{"formula": "Ta2NbWRu2", "sg": "Cmmm", "case": "(100) surface, 4.4 Å film", "xc": "WC", "remark": "doubtful: it includes the strain energy of another functional's geometry", "γ_surf [J/m^2]": 2.78}
{"formula": "NbW4AlN6", "sg": "P3m1", "case": "neutral N vacancy (site 2 of 6), 48-atom cell, from the pure elements", "xc": "MACE-MPA-0 (machine-learned potential)", "E_f [eV]": 0.28}
{"formula": "Ba2O", "sg": "P4/nmm", "xc": "r2SCAN+SOC", "DOS near EF (about ±0.2 eV) [states/eV per atom]": 0.588}
{"formula": "CaV2O5", "sg": "P21/m", "case": "Cd_V center, 1/8 substitution", "xc": "r²SCAN", "total spin magnetic moment of the cell [μB]": 1, "largest single-site spin moment (m_max) [μB]": 0.756}
{"formula": "InSnSb", "sg": "P3m1", "xc": "HSE", "remark": "doubtful", "DOS near EF (about ±0.4 eV) [states/eV per atom]": 0.414}
{"formula": "WTi2C2Si", "sg": "P63/mmc", "case": "Ga_Si center, 1/8 substitution", "xc": "r²SCAN", "energy of substitution [eV]": -0.23}
{"formula": "Li2TaBiO6", "sg": "R3", "xc": "DD-r2SCANH", "computed maximum gap around the Fermi energy [eV]": 3.561, "computed highest occupied to lowest unoccupied eigenvalue gap [eV]": 3.561}
{"formula": "Ti3Ag", "sg": "P4/nmm", "case": "Li_Ag center, 1/8 substitution", "xc": "GGA-PBEsol", "energy of substitution [eV]": 0.03}
{"formula": "Y4RhAl", "sg": "F-43m", "case": "Ge_Al center, 1/4 substitution", "xc": "r²SCAN", "lattice parameter a [Å]": 13.50, "⟨dNN⟩ (dopant site, 12-fold coordination) [Å]": 3.269, "lattice volume change on a per-atom basis [%]": -0.510}
{"formula": "CuAl4", "sg": "I4/mmm", "case": "(110) surface, 4.0 Å film", "xc": "r²SCAN", "remark": "doubtful", "DOS near EF (about ±0.2 eV) [states/eV per atom]": 0.534}
{"formula": "TaNb2MoGe8", "sg": "Pm", "case": "Ga substituting for Ge (site 1 of 8), 1 in 16", "xc": "PET-OMAD-S (machine-learned potential)", "energy of substitution [eV]": 0.43}
{"formula": "GaSiTe4", "sg": "I-4", "xc": "r²SCAN", "lattice parameter a [Å]": 6.040, "unit-cell edge length c [Å]": 10.72}
{"formula": "Mg2NbRh4In", "sg": "P4/mmm", "case": "neutral In_Nb center, relative to the pure elements, supercell of 32 atoms", "xc": "SOGGA", "remark": "doubtful: it includes the strain energy of another functional's geometry", "E_f [eV]": -0.19}
{"formula": "Cr2Co2NiPt3", "sg": "Fmmm", "xc": "HSE", "remark": "doubtful: the cell isn't fully relaxed", "speed of sound (longitudinal, polycrystalline) [km s⁻¹]": 4.141, "isotropic aggregate VS [km s⁻¹]": 1.809, "elastic-constant Debye temperature TD [K]": 251.5}
{"formula": "In3GaN2As2", "sg": "Cmm2", "case": "neutral V_N center, 32-site supercell", "xc": "GGA-PBEsol", "DOS near EF (about ±0.4 eV) [states/eV per atom]": 0.211}
{"formula": "SrN", "sg": "C2/m", "case": "C_N center (6-fold site), 1/16 substitution", "xc": "GGA-PBEsol", "DOS near EF (about ±0.4 eV) [states/eV per atom]": 0.624}